First-principles data

According to r2SCAN+rVV10, GaMoSbSe5 (No. 143) has a volume of 24.4 Å³ per atom.

According to r2SCANh, Be2AlPN4 (No. 121) has an energy of formation of -1.31 eV per atom.

At the r2SCAN meta-GGA level, BaTi4Cu2 (No. 63) shows a volume of 22.3 Å³ per atom.

At the r2SCAN meta-GGA level, Y2Ge (No. 139) (remark: the magnetic order is undecided) shows a largest atomic moment of 0.12 μB, a magnetisation of 0.07 T, a size of the spin polarisation at Fermi level of 18 % and a lead of parallel spins over the best other order of 2 meV per magnetic atom.

At the r2SCAN meta-GGA level, CrMn4C2 (No. 15) shows a shear modulus of 76 GPa and a Young's modulus of 193 GPa.

Measurements on NbFe2 (P63/mmc) find a formation enthalpy of -0.21249 eV/atom (298 K). According to r2SCAN+rVV10, NbFe2 (No. 180) has an energy of formation of 0.20 eV per atom.

At the r2SCAN+rVV10 level, Ni2Sc2Te5 (No. 123) shows a net moment of 0.00 μB per atom.

At the r2SCAN+U level, Mn2Al4Si5O18 (No. 66) (remark: the magnetic order is undecided) shows a largest atomic moment of 4.31 μB, a magnetisation of 0.00 T and a lead of parallel spins over the best other order of -1 meV per magnetic atom.

At the r2SCAN meta-GGA level, Mg3MoN4 (Pmmn) shows an energy of formation of -0.72 eV per atom.

According to r2SCAN meta-GGA, the (100) surface of Li2GeS3 (Cmc21) has an ionization potential of 6.21 eV.

At the r2SCAN with spin-orbit coupling level, Li2Hf2IrPtAlSn (No. 160) shows a spin splitting at the conduction edge in r2SCAN of 60 meV, a linear coefficient of the conduction edge's spin splitting in r2SCAN of 0.26 eV Å, a share of Rashba's pattern in the conduction edge's spins in r2SCAN of 90 %, a share of the conduction edge's spins on one axis in r2SCAN of 62 %, an overall share of the conduction edge's spins on one axis in r2SCAN of 50 % and a valley splitting of the valence edge in r2SCAN of 0.000 meV.

According to r2SCAN meta-GGA, Mo2NiPt3 (No. 51) has a density of 16.04 g/cm³, a cohesive energy of 5.80 eV/atom and a states at Fermi level of 0.643 per eV per atom.